CsCl-type CoTi
functional: DFT (PBE)
net magnetic moment μ: 0.42 μ_B/atom

orthorhombic Fe2PtNi [Pmm2]
functional: DFT (r2SCAN)
net magnetic moment μ: 1.82 μ_B/atom

C14 Laves phase TiFe2 [P63/mmc], +1.2% [0001] uniaxial strain
functional: DFT (PBEsol)
net magnetic moment μ: 0.81 μ_B/atom

KCoFeF6 [P321]
functional: PBE+U
net magnetic moment μ: 0.22 μ_B/atom